KLiTlBi (space group R3m) | PBEsol | c44: 7.79 GPa | ν (Hill average): 0.288 | isotropic aggregate V_P: 2.183 km s⁻¹ | polycrystalline shear wave velocity: 1.191 km s⁻¹ | Debye temperature derived from elastic moduli: 123.9 K
Ba2SrY3Ag3Al3 (space group #44), in the unit cell of Ba2SrY3Ag3In3 | PBEsol | D(E) averaged from about 0.4 eV below to about 0.4 eV above E_F: 0.761 states/eV per atom
BaNiGe2 (space group #63) | r2SCAN | formation energy per atom: -0.47 eV per atom
SrReF6 (space group #148) | vdW-DF | magnetization M: 0.38 Bohr magnetons per atom
TaNiPt (space group #12), P = 4.5 GPa | r2SCAN (remark: doubtful: the average over energy may be far from the value at the Fermi level itself, and can even change the other way) | D(E) averaged from about 0.4 eV below to about 0.4 eV above E_F: 0.410 states/eV per atom
RbLiZnTe2 (space group #119) | r2SCAN (remark: without LO-TO splitting) | highest phonon wavenumber at q = 0 (without LO–TO splitting): 337 cm^-1
Mo5W4 (space group #164) | PBEsol | D(E) averaged from about 0.2 eV below to about 0.2 eV above E_F: 0.522 states/eV per atom
Na4ZnSb2 (space group #166) | r2SCAN | volume per atom: 32.1 A^3/atom
MoP2 (molybdenum diphosphide) (space group #36), P = 9 GPa | r2SCAN | D(E) averaged from about 0.2 eV below to about 0.2 eV above E_F: 0.150 states/eV per atom
TaCoPtAl (space group #216) | MACE-MPA-0 (machine-learned potential) | lowest q = 0 optical phonon frequency ν_opt (minus sign if imaginary): 71.17 cm^-1
Ca2Co2SiN (space group #71) | PBEsol | D(E) averaged from about 0.2 eV below to about 0.2 eV above E_F: 0.527 states/eV per atom
Mn3Ga2Si (space group #65) | PBEsol | D(E) averaged from about 0.2 eV below to about 0.2 eV above E_F: 0.562 states/eV per atom | spin polarisation in the vicinity of the Fermi level: -38.95 % | Voigt–Reuss–Hill shear modulus: 75.51 GPa | modulus of elasticity (Hill average): 196.7 GPa | maximum site-projected spin moment: 2.180 μB | ν (Hill average): 0.302
Sn2Zn5Se2Te5 (space group #160) | PET-OMat-S (machine-learned potential) | volume per atom: 31.8 A^3/atom
NbSn2Se6 (space group C2/m), at 1 GPa | rev-vdW-DF2 | D(E) averaged from about 0.2 eV below to about 0.2 eV above E_F: 0.295 states/eV per atom
In3PAs2 (space group #164) | PBEsol+D3 (remark: doubtful) | D(E) averaged from about 0.2 eV below to about 0.2 eV above E_F: 0.466 states/eV per atom
GeIrSi (space group #62) | PBEsol | formation energy per atom: -0.33 eV per atom